DFT results

According to r2SCAN, LaRhF6 (lanthanum rhodium fluoride) in R-3 has a magnetization M of 0.00 μB/atom.
According to r2SCAN+U, AgCrO4 in P-1 has a magnetization M of 0.00 μB/atom.
According to HSE06, LaCuOS in P4/nmm has a magnetization M of 0.00 μB/atom.
At the r2SCAN level, V6C5 (vanadium carbide) in P3112 shows a magnetization M of 0.00 μB/atom.
At the r2SCAN+U+rVV10 level, Li3CuO2F2 in Cmmm shows a magnetization M of 0.00 μB/atom.
At the r2SCAN+rVV10 level, wurtzite ZnS in P63mc shows a magnetization M of 0.00 μB/atom.
According to PBEsol, Pb2O3 (lead oxide) in P21/c has a magnetization M of 0.00 μB/atom.
At the r2SCAN level, anti-ThCr2Si2-type Er2BiO2 in I4/mmm (remark: 4f moments left out) shows a magnetization M of 0.00 μB/atom.
At the r2SCAN level, Cs2RuO4 (cesium ruthenium oxide) in Pnma shows a magnetization M of 0.00 μB/atom.
At the r2SCAN+U level, T′-Pr2CuO4 in I4/mmm (remark: 4f moments left out) shows a magnetization M of 0.00 μB/atom.
At the r2SCAN level, Ba3Ge2B6O16 in P-1 shows a magnetization M of 0.00 μB/atom.
According to r2SCAN, MoPt2Si3 in Pmc21 has a magnetization M of 0.00 μB/atom.
At the r2SCAN level, InHf4N3 in P63/mmc shows a magnetization M of 0.00 μB/atom.
At the r2SCAN level, LaGaBiSb (lanthanum gallium bismuth antimonide) in C2221 shows a magnetization M of 0.00 μB/atom.
At the r2SCAN+rVV10 level, CaZrAs2 in R-3m shows a magnetization M of 0.00 μB/atom.
At the r2SCAN level, CaGd2Te4 (calcium gadolinium telluride) in I-42d shows a magnetization M of 0.00 μB/atom.